DFT results

formula; symmetry; system; method; result; experiment
rhombohedral RbAlSe2; R-3m; -; PBEsol; "elastic stiffness constant C13 23.56 GPa; elastic stiffness constant C33 92.85 GPa; elastic stiffness constant C44 25.38 GPa; VRH Poisson's ratio 0.262; isotropic aggregate VP 4.235 km/s; isotropic aggregate VS 2.407 km/s"; -
orthorhombic Cs2PtF2Br2; Pmm2; -; HSE06; V/N 33.0 Å³ per atom; -
β-TeO3; -; -4.5% biaxial strain in the (11-20) plane, other dimensions held; evGW0@PBEsol; computed Eg (direct) 4.191 eV; -
rhombohedral BAl3Sb4; R3m; at 1 GPa; r2SCAN; volumetric change -1.596 %; -
B3 AlP; -; -1% uniaxial strain along [110]; HSE06+BSE; n(589 nm) with excitonic effects 3.097; unstrained AlP (zincblende, F-43m): refractive index = 3 (300 K)
hexagonal TaGe2; P6_222; at 10 GPa; PBEsol; DOS within ~0.2 eV of EF 0.358 states/eV per atom; -
rhombohedral Ni3PtAu4; R-3m; -; EAM (force field); "Voigt–Reuss–Hill shear modulus 41.63 GPa; polycrystalline Young's modulus (Hill) 115.2 GPa; elastic stiffness constant C11 235.6 GPa; elastic stiffness constant C12 137.9 GPa; elastic stiffness constant C13 126.0 GPa; elastic stiffness constant C33 235.0 GPa"; -
ZnHg4STe4; Imm2; -; PBEsol; bulk modulus B 46 GPa; -